HSE predicts that TaVO5 (No. 31) has a calculated E_gap of 3.11 eV.

GGA-PBE predicts that HfZrPt6B (No. 99) has an average DOS within approximately ±0.2 eV of the Fermi level of 0.304 states/eV per atom.

GGA-PBEsol gives Nb4VC2N3 (No. 8) (biaxially strained by -2% in the (001) plane) a calculated E_gap of 0.00 eV.

vdW-DF-C09 gives ordered ScIn0.5Ga0.5O3 (No. 164) a calculated direct band gap of 2.001 eV.

In the lab, NbC (B1, Fm-3m) shows a shear modulus of 188 GPa (300 K). In the lab, NbC (Fm-3m) shows a Young's modulus of 580 GPa. GGA-PBEsol predicts that columbium carbide (NbC) (No. 216) has an average DOS within approximately ±0.2 eV of the Fermi level of 0.495 states/eV per atom, an average Fermi velocity of 5.382 10⁵ m/s, a Voigt–Reuss–Hill shear modulus of 67.41 GPa, an isotropic Young's modulus in the Voigt–Reuss–Hill (VRH) scheme of 183.4 GPa, a c11 of 297.2 GPa and a c12 of 179.1 GPa.

PET-OMat-S (machine-learned potential) gives rock-salt lead monotelluride (No. 225) (biaxially strained by +1.6% in the (111) plane) an E_strain of 2.445 meV atom⁻¹ and a ⟨σ∥⟩ (tension positive) of 0.672 GPa.

MS2 gives Li3AlH6 (R-3) (+1% uniaxial strain along [0001]) a mh* (harmonic average over directions) of 1.055 m0.

PET-OMat-S (machine-learned potential) predicts that Sn3C5 (P-43m) has a formation enthalpy of 1.08 eV/atom.

GGA-PBE gives Ba2CaTi3O9 (Amm2) (-1.5% biaxial strain in the (001) plane) an E_strain of 6.044 meV atom⁻¹ and a ⟨σ∥⟩ (tension positive) of -4.990 GPa.

r2SCAN+rVV10 predicts that CuTa2P3F3 (No. 8) (remark: doubtful) has a D(EF) of 0.333 states/eV per atom.

GGA-PBE gives VMoS2Se2 (No. 156) a magnetization M of 0.13 μ_B/atom.

r²SCAN predicts that RuNbO4 (No. 119) has a formation enthalpy of -1.94 eV/atom.

MACE-MPA-0 (machine-learned potential) gives YBiV2O8 (No. 82) a c44 of 46.70 GPa, a νH of 0.333, a longitudinal sound speed in the polycrystalline material of 5.950 km s⁻¹, a S-wave velocity of the polycrystalline material of 2.977 km s⁻¹ and a Debye temperature from elastic wave velocities of 425.1 K.

LDA gives YSc4N5 (No. 71) (remark: doubtful: it includes the strain energy of another functional's geometry) a formation enthalpy of -2.30 eV/atom.

optB88-vdW gives Li2RhScO4 (P-3m1) a volume per atom of 12.3 A^3/atom.

GGA-PBE gives Mg2ZnO3 (P-3m1) (+1% uniaxial strain along [0001]) a volume per atom of 9.8 A^3/atom.